Compound	Symmetry	System	Theory	Remark	Maximum local spin moment [Bohr magnetons]
ZnAl2O4 spinel	Fd-3m	Cu substituting for Zn, 1 in 8	r2SCAN	doubtful: the run may have ended in a false, metastable or unconverged electronic or spin state	0.668
K2AuCoO4	Amm2	(010) surface, 11.1 Å film	PBEsol	-	1.526